MgTe (space group Fm-3m) was studied in r2SCAN+rVV10, where its shear modulus equals 35 GPa and its Young's modulus equals 86 GPa. Within HSE06, Li2HgGeO4 (space group I-42m) is found to have a volume of 11.8 Å³/atom.